Calculated properties

- amorphous Al2O3 sandwiched between Mo(110) electrodes with 6.2 additional O atoms/nm², Mo atom (bonded to 1 O at 2.19 Å, 9 Mo at 2.61 to 3.12 Å and 1 Y at 3.46 Å; bonded to the added Y; in the electrode's outer plane) at Y on Al's site (2.4 Å into the amorphous Al2O3 from the electrode's outer plane) in a stack: r2SCAN ΔSCF (remark: atoms' shifts narrowly missed their lab check; one small model of the interface; the stack has a lower, rebuilt form) core-level Mo 3d binding-energy shift (relative to the same atom without the defect) -0.11 eV
- HfO2 (amorphous) on MoS2 (monolayer), Mo atom (bonded to 5 S at 2.36 to 2.39 Å; 2.4 Å from the defect's centre; 3.0 Å into the monolayer MoS2 from the other interface) at an S vacancy (charge 0; 1.5 Å into the monolayer MoS2 from the interface) in a stack: HSE06 ΔSCF on HSE06+D3(BJ) geometries (remark: atoms' shifts narrowly missed their lab check; one small model of the interface) core-level Mo 3d binding-energy shift (relative to the same atom without the defect) -0.13 eV